First-principles data

- amorphous ZrO₂ with one added Ga atom, charge state q = +1, lowest-energy site per supercell, averaged over supercells: DFT (r2SCAN) (remark: a learned potential made the glass) Bader charge of Ga 0.88 e, net spin moment 0.0 μB
- β-gallium sesquioxide [#12], hydrogen interstitial defect complexed with indium substituting for gallium (Hᵢ–In_Ga), charge +1, on the Ga site with 6 O at 1.94 to 2.07 Å, atom: Ga with 4 O at 1.81 to 1.93 Å, 2.3 Å from the defect: DFT (r2SCAN) Bader charge of Ga (ground state) 1.91 e, change in the Bader charge of Ga (from the perfect crystal) 0.00 e
- alpha-Al2O3 [R-3c], Ca on Al's site next to Ga on Al's site, charge -1, atom: Ga with 6 O at 1.88 to 2.12 Å, part of the defect: DFT (r2SCAN) Bader charge of Ga (ground state) 1.98 e
- CuAu-I ordered InGaAs2 [P-4m2], S on As's site next to a vacancy of Ga, In and Ga in alternate (001) planes (the real alloy is mostly random), charge -2, atom: Ga with 1 S at 2.35 Å and 3 As at 2.46 to 2.48 Å, 2.4 Å from the defect: DFT (r2SCAN) Bader charge of Ga (ground state) 0.79 e, change in the Bader charge of Ga (from the perfect crystal) 0.11 e
- wurtzite gallium mononitride, rhodium interstitial defect (Rhᵢ), charge +3, atom: Ga with 4 N at 1.81 to 2.07 Å and 1 Rh at 2.32 Å, 2.3 Å from the defect: DFT (r2SCAN) Bader charge of Ga (ground state) 1.59 e, change in the Bader charge of Ga (from the perfect crystal) -0.02 e